transition-state theory on optB88-vdW//r2SCAN+rVV10 predicts that the reaction [C9H22NO3Si]* + Ru(tmm)(CO)3 → [C9H22NO3Si]Ru(tmm)(CO)2* + CO (Ru(tmm)(CO)3 = tricarbonyl(trimethylenemethane)ruthenium) at a full inhibitor layer of (3-aminopropyl)triethoxysilane (bound by APTES → SiC9H22NO3* + ½ H2; 1.3 per nm²) on pristine Ru(0001) (1.57 nm² cell, gas at 10 Pa) (remark: not checked against measurements; from a constrained structure, not a true saddle; the final products' energy is unknown; with estimated vibrations) has a log10 of net reaction events per site per second at 150 °C, disregarding competing reactions of -20.4, a log10 of net reaction events per site per second at 250 °C, disregarding competing reactions of -16.8 and a log10 of net reaction events per site per second at 350 °C, disregarding competing reactions of -14.2.
r2SCAN+rVV10 gives the reaction RuO4 → RuO3* + O* at a full inhibitor layer of diethyl sulfide (bound by Et2S → C2H5S* + C2H5*; 2.2 per nm²) on bare TiN(100) slab (1.78 nm² cell) (remark: not checked against measurements; an unconfirmed saddle; its electronic state is in doubt; other bonds change too) an E_TS − E_IS, with the adsorbed state as initial state (IS) of 0.15 eV.
transition-state theory on HSE06-D3(BJ)//r2SCAN+rVV10 gives dicarbonyl(cyclopentadienyl)cobalt adsorbed on a full inhibitor layer of bis(dimethylamino)dimethylsilane (bound by SiMe2(NMe2)2 + H* → SiC4H12N* + C2H7N; 2.1 per nm²) on a-SiO2 (4.1 OH/nm²) (1.45 nm² cell, gas at 10 Pa) (remark: not checked against measurements; one patch of a glass that a learned potential made; the slab has a lower form; with estimated vibrations) a log10(equilibrium coverage) of the molecularly adsorbed species at 250 °C, as a fraction of sites and with reactions neglected of -7.7.
transition-state theory on optB88-vdW//r2SCAN+rVV10 gives the reaction C4H7O2* + H2 → nPrCOOH + H* at a full inhibitor layer of butanoic acid (bound by nPrCOOH → C4H7O2* + ½ H2; 6.1 per nm²) on pristine Cu(111) (1.48 nm² cell, gas at 10 Pa) (remark: r2SCAN+rVV10 missed its lab check on layers' densities and losses) a log10 of net reaction events per site per second at 150 °C, disregarding competing reactions of -5.2, a log10 of net reaction events per site per second at 250 °C, disregarding competing reactions of -3.6, a log10 of net reaction events per site per second at 350 °C, disregarding competing reactions of -2.6 and a log10 of net reaction events per site per second at 450 °C, disregarding competing reactions of -1.8.
ωB97M-V//r2SCAN+rVV10 gives the reaction Hf(NMe2)4 → HfC8H24N4(H)* (in which the surface's O-H bond parts, with what it took from the surface in brackets; Hf(NMe2)4 = tetrakis(dimethylamido)hafnium) at a full inhibitor layer of 1-octanethiol (bound by OctSH + OH* → C8H17S* + H2O; 4.2 per nm²), less one molecule per cell, on amorphous HfO2 with 6.7 OH per nm² (1.19 nm² cell) (remark: not checked against measurements; from a constrained structure, not a true saddle; one patch of a glass that a learned potential made; the top may be a constrained point on the way into the layer) an apparent activation energy relative to the separated reactants of -0.53 eV and an E_TS − E_IS, with the adsorbed state as initial state (IS) of 0.28 eV.
r2SCAN+rVV10 gives tris(dimethylamino)silane adsorbed on a full inhibitor layer of aniline (bound by aniline → C6H6N* + ½ H2; 2.7 per nm²), less one molecule per cell, on bare W(110) (1.48 nm² cell) a minimum N(molecule)–H(inhibitor) distance of 2.29 Å, a precursor Si height above the top non-hydrogen atom of the undisturbed layer of 1.5 Å and a total Bader charge of the adsorbed molecule of -0.05 e.